First-principles data

Gd2Zn(SO4)2(TeO3)2 (space group P-1), 155Gd Mössbauer spectrum
functional: r2SCAN meta-GGA
isomer shift δ at the Gd site referred to a source embedded in SmPd3: 0.59 mm/s
eQV_zz(Gd): -2.16 mm/s
V_zz at the Gd nucleus: -4.91 ×10²¹ V/m²
EFG asymmetry (Gd): 0.73

Ra2GdOsO6 (space group Fm-3m), 155Gd Mössbauer spectrum
functional: r2SCAN meta-GGA
isomer shift δ at the Gd site referred to a source embedded in SmPd3: 0.51 mm/s
eQV_zz(Gd): -0.07 mm/s
V_zz at the Gd nucleus: -0.153 ×10²¹ V/m²
EFG asymmetry (Gd): 0.00

Gd3RhAl3Ge2 (space group P-62m), 155Gd Mössbauer spectrum
functional: r2SCAN meta-GGA
isomer shift δ at the Gd site referred to a source embedded in SmPd3: 0.41 mm/s
eQV_zz(Gd): 1.89 mm/s
V_zz at the Gd nucleus: 4.30 ×10²¹ V/m²
EFG asymmetry (Gd): 0.09

GdHfF7 (space group P21), 155Gd Mössbauer effect
functional: r2SCAN meta-GGA
isomer shift δ at the Gd site referred to a source embedded in SmPd3: 0.63 mm/s
eQV_zz(Gd): 3.64 mm/s
V_zz at the Gd nucleus: 8.27 ×10²¹ V/m²
EFG asymmetry (Gd): 0.78

Ba2GdMoO6 (space group C2/m), 155Gd Mössbauer effect
functional: r2SCAN meta-GGA
isomer shift δ at the Gd site referred to a source embedded in SmPd3: 0.46 mm/s

GdYO2(OH)2 (space group Pm), 155Gd Mössbauer effect
functional: r2SCAN meta-GGA
isomer shift δ at the Gd site referred to a source embedded in SmPd3: 0.51 mm/s
eQV_zz(Gd): -1.50 mm/s
V_zz at the Gd nucleus: -3.41 ×10²¹ V/m²
EFG asymmetry (Gd): 0.59

GdAsS (space group Pnma), 155Gd Mössbauer effect
functional: r2SCAN meta-GGA
isomer shift δ at the Gd site referred to a source embedded in SmPd3: 0.60 mm/s
eQV_zz(Gd): 1.65 mm/s
V_zz at the Gd nucleus: 3.74 ×10²¹ V/m²
EFG asymmetry (Gd): 0.46

CsGdP4O12 (space group P21/c), 155Gd Mössbauer effect
functional: r2SCAN meta-GGA
isomer shift δ at the Gd site referred to a source embedded in SmPd3: 0.62 mm/s
eQV_zz(Gd): 5.22 mm/s
V_zz at the Gd nucleus: 11.9 ×10²¹ V/m²
EFG asymmetry (Gd): 0.76